CH3C(CH2)N* on Mo(321) was studied in optB88-vdW//rev-vdW-DF2 (remark: the same calculation in rev-vdW-DF2 missed its lab check), where its reaction energy to form it from the gases CH4, NH3 and H2 equals 0.82 eV.
Within r²SCAN, a single Cl-for-O substitution in amorphous-phase InGaZnO4 (at an O site originally bonded to Ga at 1.93 Å, Zn at 1.95 Å, Ga at 1.97 Å, Fermi level at the conduction band minimum, against ½Cl2 and ½O2) (remark: a learned potential made the glass; not checked against measurements; one site in one model) is found to have an energy of formation for charge state +1 of 0.69 eV.
Within optB88-vdW//rev-vdW-DF2, Ru(C2H5)Cp adsorbed on Ru(0001) (remark: the same calculation in rev-vdW-DF2 missed its lab check) is found to have a formation energy relative to Ru(s), CH4(g) and H2(g) of 6.24 eV.
Within optB88-vdW//rev-vdW-DF2, CHCCHCHC adsorbed on Ir(111) (remark: the same calculation in rev-vdW-DF2 missed its lab check) is found to have a ΔE_form (ref. CH4(g) and H2(g)) of 4.75 eV.
Within DD-PBE0, O interstitial in amorphous In-Ga-Zn-O (In:Ga:Zn = 10:1:1) (site of a peroxide dumbbell at defect charge 0, one O lying 1.87 Å from Ga and 2.24 Å from In, its partner 2.21 and 2.30 Å from two In atoms, Fermi level at E_C, half of one O2 molecule as reference) (remark: a learned potential made the glass; not checked against measurements, and a related check on crystals missed; a single hole may be bound too weakly; one site in one model) is found to have an energy of formation for charge state -1 of 1.01 eV.
the COOH–ScSi(010) adsorption system (scandium/silicon surface termination, Miller indices in the c < a < b setting) was studied in optB88-vdW//rev-vdW-DF2 (remark: the same calculation in rev-vdW-DF2 missed its lab check; the program warned about an electronic state), where its reaction energy to form it from the gases H2O, CH4 and H2 equals 0.44 eV.
Within r²SCAN, an O vacancy near the interface of amorphous HfO2 on amorphous InGa3Zn2O8 (0.7 Å into the amorphous InGa3Zn2O8 from interface 2, at a site bonded to 1 Ga + 1 Hf + 1 Zn, Fermi level at the VBM of amorphous InGa3Zn2O8, against O2 molecules) (remark: one site in one model; not checked against measurements) is found to have a formation energy for a defect charge of +1 of 3.07 eV and a formation energy for a defect charge of 0 of 4.84 eV.
Ta(N(CH3)2)4 adsorbed on N-terminated ε-TaN(10-11) was studied in r²SCAN+rVV10//rev-vdW-DF2 (remark: the same calculation in rev-vdW-DF2 missed its lab check), where its energy of formation from Ta(s), CH4(g), NH3(g) and H2(g) equals 3.79 eV.
BH2* on Rh(211) was studied in RPBE//rev-vdW-DF2 (remark: the same calculation in rev-vdW-DF2 missed its lab check), where its ΔE_form (ref. BH3(g) and H2(g)) equals -2.07 eV.
interstitial hydrogen near the interface between SiO2 and Si(110) (7.7 Å into the Si from interface 1, bonded to 2 Si at charge +1, bonded to 1 Si at charge -1, Fermi level at the VBM of Si, against H2 molecules) was studied in HISS (remark: one site in one model; not checked against measurements), where its formation energy for a defect charge of +1 equals 0.70 eV, its formation energy for a defect charge of 0 equals 1.93 eV and its formation energy for a defect charge of -1 equals 2.83 eV.
Within r²SCAN+rVV10//rev-vdW-DF2, adsorbed AlH3Br on Al/Sc-terminated Al3Sc(111) (remark: the same calculation in rev-vdW-DF2 missed its lab check; some starts fell apart, so it may be short-lived) is found to have a formation energy relative to Al(s), HBr(g) and H2(g) of -1.96 eV.
CH adsorbed on Cu(111) was studied in optB88-vdW//rev-vdW-DF2 (remark: the same calculation in rev-vdW-DF2 missed its lab check), where its ΔE_form (ref. CH4(g) and H2(g)) equals 2.45 eV.
Within HSE, N_O in amorphous In-Zn oxide (In:Zn = 5:1) (O site, originally CN = 3 with r(O–In) = 2.06, 2.13, 2.24 Å, E_C − E_F = 0, w.r.t. ½N2 and ½O2) (remark: a learned potential made the glass; not checked against measurements, and a related check on crystals missed; a single hole may be bound too weakly; one site in one model) is found to have an energy of formation for charge state 0 of 4.41 eV.
Cl interstitial in amorphous In-Ga-Zn-O (In:Ga:Zn = 2:1:1) (at a site where it rests at charge -1 as a chloride ion, with Cl bonded to Zn at 2.31 Å, In at 2.71 Å, In at 2.88 Å, In at 2.98 Å, Fermi level at the conduction band minimum, against ½Cl2) was studied in HISS (remark: a learned potential made the glass; not checked against measurements; one site in one model), where its energy of formation for charge state -1 equals -2.03 eV.
Within HSE, an O vacancy near the interface of amorphous Al2O3 on bixbyite In2O3(001) (5.2 Å into the amorphous Al2O3 from interface 1, at a site bonded to 3 Al, Fermi level at the VBM of bixbyite In2O3, against O2 molecules) (remark: one site in one model; not checked against measurements) is found to have a formation energy for a defect charge of 0 of 6.76 eV.
Within r²SCAN+rVV10//rev-vdW-DF2, the Si-terminated C49-TiSi2(021) slab (cell edges a < c < b) with adsorbed CH2CHC (remark: the same calculation in rev-vdW-DF2 missed its lab check) is found to have a ΔE_form (ref. CH4(g) and H2(g)) of 3.24 eV.
Within r²SCAN, self-trapped holes (a peroxide at charge +2) in amorphous In-Ga oxide (In:Ga = 1:1) (on atoms within a few Å of an O site at the top of the valence band, originally bonded to Ga at 1.85 Å, In at 2.06 Å, In at 2.16 Å, Fermi level at the conduction band minimum, against the perfect film) (remark: a learned potential made the glass; not checked against measurements, and a related check on crystals missed; one site in one model) is found to have an energy of formation for charge state +2 of 2.95 eV.
AlH2Cp adsorbed on Al-terminated γ-TiAl(110) was studied in optB88-vdW//rev-vdW-DF2 (remark: the same calculation in rev-vdW-DF2 missed its lab check; a bond is so stretched that an adsorbate may be little more than its pieces; some starts fell apart, so it may be short-lived), where its formation energy (against AlH2Cp(g)) equals -2.19 eV and its formation energy relative to Al(s), CH4(g) and H2(g) equals 4.22 eV.
SiH on Si-terminated RhSi(011) in the MnP structure, indexed with b < a < c was studied in optB88-vdW//rev-vdW-DF2 (remark: the same calculation in rev-vdW-DF2 missed its lab check), where its ΔE_form (ref. SiH4(g) and H2(g)) equals -0.51 eV.
Within HISS, O interstitial in amorphous In-Ga-Zn-O (In:Ga:Zn = 1:3:2) (site forming a peroxide in charge state 0, one O bonded to Ga (1.89 Å) and In (2.13 Å), the other to Ga (1.93 Å) and In (2.55 Å), Fermi level at the CBM, relative to ½O2) (remark: a learned potential made the glass; not checked against measurements, and a related check on crystals missed; one site in one model) is found to have an energy of formation for charge state 0 of 1.04 eV and an energy of formation for charge state -2 of -2.23 eV.
interstitial H near the a-SiO2/a-InGaZnO4 interface (model 2) (depth of 0.8 Å in amorphous InGaZnO4 from interface 2, 1 O neighbor(s) in charge state +1, 1 Ga and 1 In neighbor(s) in charge state -1, E_F = E_VBM of a-InGaZnO4, referenced to molecular H2) was studied in HISS (remark: one site in one model; its depth differs with its charge; not checked against measurements), where its formation energy for a defect charge of -1 equals 4.16 eV.
Within rev-vdW-DF2, Co(CH3C(O)CHC(CH2)O) adsorbed on Si-terminated CoSi2(111) (remark: this method missed its lab check) is found to have an energy of formation from Co(s), CH4(g), H2O(g) and H2(g) of 4.36 eV.
Within HISS, interstitial H near the interface of GeO2 on Ge(001) (2.4 Å into the amorphous GeO2 from interface 1, bonded to 1 O at charge +1, bonded to 1 O at charge -1, Fermi level at the VBM of Ge, against H2 molecules) (remark: one site in one model; the H stays a proton, with its electrons on the stack's own atoms; not checked against measurements) is found to have a formation energy for a defect charge of 0 of -0.27 eV and a formation energy for a defect charge of -1 of -0.01 eV.
MoI/Mo3Si(110) (Si-terminated) was studied in r²SCAN+rVV10//rev-vdW-DF2 (remark: the same calculation in rev-vdW-DF2 missed its lab check), where its formation energy relative to Mo(s), HI(g) and H2(g) equals -1.02 eV.